Simulation summary

an isolated system of one neutral tantalum atom and one neutral platinum atom (most stable electronic state found, E = 0 for the dissociated atoms) was studied in scalar-relativistic r2SCAN (remark: not checked against measurements; lacks spin-orbit coupling, which matters here), where its interaction energy (1.8 Å apart) equals -0.538 eV and its interaction energy (2 Å apart) equals -4.340 eV.
the reaction Zn(C2H5)F* → Zn(C2H5)* + F* on Ru(0001) was studied in r2SCAN+rVV10//rev-vdW-DF2 (remark: this method puts whole depositions too far uphill), where its reaction energy (each species adsorbed separately) equals 0.00 eV.
Ge:C (Fd-3m, [C] = 6.8×10²⁰ cm⁻³, 1.56% of Ge sites) (periodic charge-neutral doping, pristine r2SCAN lattice constants) was studied in DFT-r2SCAN (remark: not checked against measurements), where its calculated change in the band gap from the dopants' lattice strain alone equals 0.059 eV.
the reaction CH3C(C)OH* → CH2C(C)OH* + H* on Rh(211) was studied in harmonic transition-state theory on RPBE//rev-vdW-DF2, where its log10 of the forward rate constant in s⁻¹ (200 °C) equals 7.3, its log10 of the forward rate constant in s⁻¹ (300 °C) equals 8.2, its log10 of the forward rate constant in s⁻¹ (400 °C) equals 8.8 and its log10 of the backward rate constant in s⁻¹ (300 °C, per site at unit coverages) equals 6.8.
Interstitial Fe in zinc-blende AlP in F-43m was studied in DD-RSH-CAM (remark: a lower state may be missing; less sure for a partly filled d or f shell; this method missed its lab check), where its transition level above valence band (+2/+1) equals 1.46 eV and its transition level below conduction band (+2/+1) equals 1.03 eV.
the reaction AlCpCl2* → AlCl2* + (Cp)* on Al-terminated Al3Ta(110) was studied in harmonic transition-state theory on rev-vdW-DF2 (remark: this method missed its lab check on barriers; the saddle has no imaginary mode on a rigid slab), where its log10 of the forward rate constant in s⁻¹ (200 °C) equals 6.5, its log10 of the forward rate constant in s⁻¹ (300 °C) equals 7.6, its log10 of the forward rate constant in s⁻¹ (400 °C) equals 8.4, its log10 of the backward rate constant in s⁻¹ (300 °C, per site at unit coverages) equals 10.6 and its log10 of the reaction probability per collision from the gas (300 °C) equals 0.0.
The reaction Si-CH3 + HF → Si-F + CH4 of one molecule with one Si-CH3 bond in p-OSG (SiCOH) with 2 CH3 per 3 Si (cell composition Si27C18O45H54) (at one 1.84 Å bond picked for a low transition state, with the attacked Si bonded to O at 1.62, O at 1.62, O at 1.63 and C at 1.84 Å, and the leaving C to H at 1.09, H at 1.10, H at 1.10 and Si at 1.84 Å at angles of 110°, 111° and 111° to the bond, with the molecule beside it, before it reacts) was studied in r2SCAN+rVV10 (remark: the glass is a bond-switching model), where its distance from the attacked Si to the leaving C equals 1.83 Å, its distance from the attacked Si to the molecule's F equals 3.95 Å, its distance from the molecule's F to the transferred H equals 0.96 Å and its distance from the leaving C to the transferred H equals 3.73 Å.
phosphorus substituting for a threefold-coordinated silicon atom bonded to three nitrogen atoms close to the interface of SiO2 on Si3N4 (at a depth of 6.8 Å in amorphous Si3N4 from interface 1) was studied in DFT-HSE06 (remark: one site in one model; this method missed its lab check), where its transition level above valence band of amorphous Si3N4 (+2/0) equals 1.62 eV and its transition level above valence band of amorphous Si3N4 (0/-2) equals 3.32 eV.